Computed values

| Compound | Symmetry | Method | Result |
|---|---|---|---|
| SnGeTe2 | Pnma | r2SCAN+rVV10 | mean Bader charge on tin atoms 0.63 e; mean Bader charge on germanium atoms 0.42 e; mean Bader charge on tellurium atoms -0.53 e |
| gallium antimonate (GaSbO₄) | I4₁md | r2SCAN | effective hole mass parallel to the ab plane 1.4 m₀; hole mass parallel to the c-axis 2.1 m₀ |
| AlZnAg₄ | Cmmm | r2SCAN | unscreened intraband plasma energy 8.31 eV; minimum unscreened ħω_p over polarizations 7.61 eV; −ε′/ε″ (633 nm) 2.5; absorptance averaged over the solar spectrum in the opaque limit 20 %; visible light transmittance of a 10 nm film 46 %; hyperbolic bandwidth 0.00 eV |
| YPdGa5 | P4/mmm | r2SCAN | formation energy from the elements -0.53 eV atom⁻¹ |
| Ga₄Ir₂RuCa | R-3m | r2SCAN | bulk elastic modulus 113 GPa |
| AgMgS₂O₈ | P-1 | HSE06 | theoretical band-gap energy 1.45 eV |
| K2Y2NpSe6 | C2/m | r2SCAN+rVV10 shifted to the HSE06 gap | refractive index in the long-wavelength limit 2.24; ion-clamped dielectric constant 5.01; n(589 nm) 2.38; static electronic birefringence 0.188; Δn(589 nm) 0.260; direct-transition absorption onset at α = 1 × 10⁴ cm⁻¹ 2.75 eV |
| YAsSe | I4/mmm | r2SCAN | density of states at the Fermi energy 0.12 per eV per atom |
| HgAg₂GeS₄ | Pc | r2SCAN | B/G 3.78; longitudinal speed of sound 3.73 km/s; transverse sound velocity 1.65 km/s; mean sound speed 1.86 km/s; Debye temperature T_D 194 K; minimum lattice thermal conductivity κ_min 0.48 W/mK |
| AgTlLi₂Cl₆ | R3 | HSE06 | theoretical band-gap energy 2.26 eV |
| PtMoV₂ | P4/mmm | r2SCAN | volume-specific absorption cross-section σ_abs/V of a small sphere in H₂O (400–700 nm) 10 μm²/μm³; volume-specific absorption cross-section σ_abs/V of a small sphere in H₂O (700–1350 nm) 2.7 μm²/μm³ |
| AlAg₂Y₆ | Immm | r2SCAN | net spin moment 0.04 μ_B/atom |
| BaRhSn | C2/m | r2SCAN | theoretical band-gap energy 0.00 eV |
| MnNbLaGe₂ | I-4m2 | r2SCAN | CIELAB lightness L* 75; color coordinate a* -2; CIELAB b* 5; chroma (C*_ab) 5 |
| Mn₅NiO₁₂ | C2/m | r2SCAN+U+rVV10 | bulk elastic modulus 80 GPa |
| Zr₅Si₂Se₂ | Cmce | r2SCAN | absorptive part of the interband relative permittivity at 3 eV 12; absorptive part of the interband relative permittivity at 5 eV 8.3 |